Computed values

Calculations on calcium impurity atoms dissolved in iridium(IV) oxide (IrO2) [P42/mnm] (chemical-potential range limited by precipitation of the pure elements or by vacancies forming spontaneously, without other compounds as competing phases) with RPBE on r2SCAN geometries (remark: the same calculation in r2SCAN missed its lab check; this route is in doubt) yield an equilibrium activation energy for diffusion by the Ir vacancy mechanism, relative to its most stable site (Ir-rich limit) of 6.35 eV and an activation energy for Ir-vacancy-mediated diffusion at equilibrium under O-rich conditions, referenced to the most stable site of 4.53 eV.